First-principles data

InAl3P4 (P-4m2), point defect Sn(In), 1 in 4 by optB88-vdW (remark: doubtful) -> net spin moment of the cell 0.479 μB, largest spin moment on one atom 0.069 μB